Computed values

DFT-PBEsol run on Al6Ni2AuPt3Zr4Hf2 [#8] (remark: doubtful: the cell and its end members may not have kept one structure) finished: energy of mixing from HfZr2Pt2NiAl3 and HfZr2Au2NiAl3 in the Amm2 structure = 3.321 meV/atom